{"compound": "monoclinic ScInSi2O7", "space_group": "C2", "method": "LDA", "remark": "doubtful: it includes the strain energy of another functional's geometry", "formation energy [eV per atom]": -3.08}
{"compound": "tetragonal lead(II) titanate", "system": "[100] axis strained uniaxially by -3%", "method": "PBE", "lowest optical phonon at the zone centre (negative if imaginary) [cm⁻¹]": 92.64}
{"compound": "orthorhombic zinc metasilicate (ZnSiO3)", "space_group": "Ibam", "system": "initially orthorhombic Ibam", "method": "SevenNet-0 (machine-learned potential)", "formation energy [eV per atom]": -2.28, "experiment": "ZnSiO3 (phase not stated): formation enthalpy -1260 kJ/mol (298 K)"}
{"compound": "rhombohedral Au5Sn", "space_group": "R32", "system": "-0.75% (0001) biaxial strain", "method": "LAK", "density of states within about 0.2 eV of the Fermi level [states/eV per atom]": 0.246}
{"compound": "HfO2", "space_group": "P42/nmc", "system": "+3% biaxial strain in the (001) plane, other dimensions held", "method": "GW (G0W0 from LDA)", "calculated band gap [eV]": 6.08, "experiment": "HfO2 (phase not stated): band gap 5.6 eV (approximate, gate dielectric)"}
{"compound": "orthorhombic Ta2Si2CGe3", "space_group": "Cmm2", "system": "at a pressure of 12 GPa", "method": "r2SCAN", "density of states within about 0.4 eV of the Fermi level [states/eV per atom]": 0.365}
{"compound": "monoclinic Fe7Co", "space_group": "P2/m", "system": "[010] axis strained uniaxially by -2%", "method": "PBEsol", "density of states within about 0.2 eV of the Fermi level [states/eV per atom]": 0.903, "spin polarisation near the Fermi level [%]": 24.27, "largest spin moment on one atom [μB]": 2.353, "energy relative to the unstrained cell [meV/atom]": 3.380, "uniaxial stress, positive in tension [GPa]": -4.922}
{"compound": "RuSi2", "space_group": "Fm-3m", "system": "on the lattice of CoSi2", "method": "SCAN", "density of states within about 0.2 eV of the Fermi level [states/eV per atom]": 0.550, "mean Fermi velocity [10⁵ m/s]": 6.932}